Simulation summary

With PBEsol+D3(BJ), we obtain for a substitutional sulfur impurity at the nitrogen site (S_{N}) (3-fold site) in SrN₆ (strontium nitride) [Fddd, no. 70] (on 1 of 36 sublattice sites) a total magnetic moment per cell of 1 Bohr magnetons and a highest spin magnetic moment among all atomic sites of 0.331 Bohr magnetons.
With MGGAC, we obtain for a substitutional germanium impurity at the gallium site (Ge_{Ga}) (site 1 of 2) in GaAl₃As₄ (gallium aluminum arsenide) [Cm, no. 8] (on 1 of 4 sublattice sites) (remark: doubtful: the moment doesn't fit the electron count, so bands are partly filled on this k-mesh) a total magnetic moment per cell of 0.815 Bohr magnetons and a highest spin magnetic moment among all atomic sites of 0.119 Bohr magnetons.
Calculations on a neutral Cl vacancy (site 3 of 3) in TiCl3 [C2/c] (32-atom cell) with rMS-RPBEl yield a total magnetic moment per cell of 9 Bohr magnetons and a highest spin magnetic moment among all atomic sites of 1.270 Bohr magnetons.
Calculations on a substitutional molybdenum atom (Mo_{Ge}) in Ge [P3̄m1, no. 164] (on 1 of 36 sublattice sites) with TASK yield a total magnetic moment per cell of 2 Bohr magnetons and a highest spin magnetic moment among all atomic sites of 1.940 Bohr magnetons.